Calculations on N2 adsorbed at the bare (100) facet of TiN (coverage 0.86 per nm², intact) with RPBE (remark: the program warned about an electronic state) yield a minimum N-Ti distance between adsorbate N and surface Ti of 2.25 angstrom.